Computed values

| Compound | Symmetry | Theory | Result |
|---|---|---|---|
| titanium ruthenium arsenide (TiRuAs) | P-62m | PBEsol | theoretical density 8.443 g/cm³; mean nearest-neighbour distance 2.517 angstrom; lattice parameter a 6.378 angstrom; length of lattice vector c 3.749 angstrom; mean bond length between the Ru site and its 12 nearest neighbours 2.741 angstrom |
| Mg7PbS6Se2 | P3m1 | r2SCAN | theoretical density 3.047 g/cm³; mean nearest-neighbour distance 2.493 angstrom; lattice parameter a 4.078 angstrom; length of lattice vector c 27.53 angstrom; mean bond length between the Pb site and its 4 nearest neighbours 2.831 angstrom |